r2SCAN gives intermetallic LaPr3PdCu3 (space group Pmm2) a B0 of 59 GPa.

G0W0@r2SCAN gives intermetallic BaIn (space group Cmcm) (start: r²SCAN) a G0W0 quasiparticle lifetime of electrons 2 eV above the Fermi level of 3.4 fs, an inelastic mean free path (IMFP) of 2 eV electrons from G₀W₀ of 1.8 nm, a G0W0 quasiparticle lifetime of holes 2 eV below the Fermi level of 1.8 fs, a hole λ_inel (2 eV, G₀W₀) of 0.7 nm and an inelastic mean free path (IMFP) of 5 eV electrons from G₀W₀ of 0.6 nm.

PBEsol, at 300 K with vibrations predicts that Sc5Si2Te2 (space group Cmce) has a V(300 K) from PBEsol including phonons of 20.84 Å³ per atom.

r2SCAN predicts that the (110) face of Ba6AgO2 (barium silver oxide) (space group C2/c) has a work function of 2.20 eV.

HSE06 gives InGeS3 (space group R-3) a V/N of 25.0 Å³ per atom.

r2SCAN gives CrCoSi (chromium cobalt silicide) (space group Pnma) a V/N of 12.0 Å³ per atom.

r2SCAN predicts that the (311) surface of Ca6HfO8 (space group Fm-3m) has a surface formation energy of 1.45 J m-2.

derived from AMSET without the carriers' screening of phonons (r2SCAN's bands fitted to HSE06's, with spin-orbit coupling), and from the phonons' Boltzmann equation (r2SCAN+rVV10) gives Li3P (space group P63/mmc) a maximum n-type thermoelectric figure of merit at 600 K (κL scaled from 300 K) of 0.2036.